{"formula": "gaseous BrF", "case": "name: bromine monofluoride", "xc": "binary-encounter-Bethe (BEB) theory on G0W0 levels//ωB97X-D3(BJ)", "remark": "not checked against measurements", "electron-impact total ionization cross section (TICS) at 12 eV [Å²]": 0.0329, "electron-impact total ionization cross section (TICS) at 15 eV [Å²]": 0.563, "electron-impact total ionization cross section (TICS) at 20 eV [Å²]": 1.55, "electron-impact total ionization cross section (TICS) at 30 eV [Å²]": 3.09, "electron-impact total ionization cross section (TICS) at 50 eV [Å²]": 4.50, "electron-impact total ionization cross section (TICS) at 70 eV [Å²]": 4.90}